DFT results

At the r2SCAN level, a substitutional boron impurity at the nitrogen site (next to 1 Hf, 4 Nb and 1 Ti) in HfTi2NbN4 [P4mm, No. 99] (site fraction 1/16) shows a length of lattice vector a of 3.106 Å, a c lattice constant of 8.749 Å, a mean dopant-site bond length (CN = 6) of 2.161 Å and a relative change in mean atomic volume of 1.134 %.